First-principles data

L12 TaRh3 (Pm-3m), Ag substituting for Ta, 1 in 8 by PBEsol -> near-Fermi-level density of states (DOS, window half-width ≈ 0.4 eV) 0.751 states/eV per atom
V6RhPt (Pm-3), Fe substituting for Rh, 1 in 4 by TPSS -> near-Fermi-level density of states (DOS, window half-width ≈ 0.4 eV) 1.090 states/eV per atom
AlB2-type HfB₂, Na-on-Hf substitution (Na_Hf), substitution level 1/8 by PBEsol -> near-Fermi-level density of states (DOS, window half-width ≈ 0.4 eV) 0.139 states/eV per atom
In₂Cu₂BiSb (P4̄m2) by LDA (remark: doubtful) -> near-Fermi-level density of states (DOS, window half-width ≈ 0.4 eV) 0.506 states/eV per atom
Cu₃AsS₄ (P4̄3m), Si-on-S substitution (Si_S), substitution level 1/16 by MS-PBEl (remark: doubtful: the average over energy may be far from the value at the Fermi level itself, and can even change the other way) -> near-Fermi-level density of states (DOS, window half-width ≈ 0.4 eV) 0.365 states/eV per atom
La₂CrAl₃ (P6₃/mmc) by r2SCAN -> near-Fermi-level density of states (DOS, window half-width ≈ 0.4 eV) 0.590 states/eV per atom, spin polarisation near the Fermi level 7.70 %, maximum site-projected spin moment 3.727 μB
Au3Cu2Ge (P4/mmm), As substituting for Ge, 1 in 4 by r2SCAN (remark: doubtful) -> near-Fermi-level density of states (DOS, window half-width ≈ 0.4 eV) 0.325 states/eV per atom
Sc₂TiSnN (P4/mmm), La-on-Sc substitution (La_Sc), substitution level 1/12 by HSE06 -> near-Fermi-level density of states (DOS, window half-width ≈ 0.4 eV) 0.621 states/eV per atom
Ti₅InBi₂ (C2/c) by LDA -> near-Fermi-level density of states (DOS, window half-width ≈ 0.4 eV) 1.080 states/eV per atom
Ni5GeSi (P4/mmm), neutral Ge vacancy, 28-atom cell by HSE06 -> near-Fermi-level density of states (DOS, window half-width ≈ 0.4 eV) 0.547 states/eV per atom
Sb₄AsTe₇ (P3̄m1), Cl-on-Te substitution (Cl_Te) (site 4 of 4), 3.57% Cl doping by HSE06+D3(BJ) -> near-Fermi-level density of states (DOS, window half-width ≈ 0.4 eV) 0.324 states/eV per atom
ordered Hf₀.₂₅Zr₀.₇₅Si₂ (Cm) by PBEsol -> near-Fermi-level density of states (DOS, window half-width ≈ 0.4 eV) 0.274 states/eV per atom, polycrystalline shear modulus in the Voigt-Reuss-Hill approximation 102.4 GPa, E_Hill 245.7 GPa, maximum zone-centre vibrational frequency of the computational cell 445.0 cm^-1, energy of mixing ΔE_mix (reference states: HfSi₂ and ZrSi₂, both in space group Cmcm) -0.289 meV atom⁻¹, Hill-averaged Poisson ratio 0.200
SrCa₂Mg₉ (R3̄m), Sc-on-Ca substitution (Sc_Ca), substitution level 1/8 by PBEsol -> near-Fermi-level density of states (DOS, window half-width ≈ 0.4 eV) 0.651 states/eV per atom
Ag₂Sn (P6̄2m), Zn-on-Ag substitution (Zn_Ag) (13-fold site), substitution level 1/18 by r2SCAN -> near-Fermi-level density of states (DOS, window half-width ≈ 0.4 eV) 0.301 states/eV per atom
γ-TiAl, Hf-on-Ti substitution (Hf_Ti), substitution level 1/16 by r2SCAN -> near-Fermi-level density of states (DOS, window half-width ≈ 0.4 eV) 0.814 states/eV per atom
TiCoGe (Cmc21) by r²SCAN-L -> near-Fermi-level density of states (DOS, window half-width ≈ 0.4 eV) 0.837 states/eV per atom